DFT results

crystal & system & functional & remark & zero-point correction to ΔE$_{rxn}$ [eV] \\
\hline
Ge(001) 2×1 surface without co-adsorbates & reaction SiH2Cl* → SiHCl* + H* (decomposition of an adsorbed fragment; the group's H moves to a surface Ge atom that is three or more bonds from its site, and its Si atom bonds to a surface Ge atom that is two bonds from its site) at the two atoms of one dimer (Ge-SiH2Cl and Ge-Cl), lateral cell area of 2.56 nm² & r2SCAN+rVV10 & a state with two lone dangling bonds may have a lower, spin-polarized form; other bonds change too; the reference surface relaxed to a lower form & -0.01 \\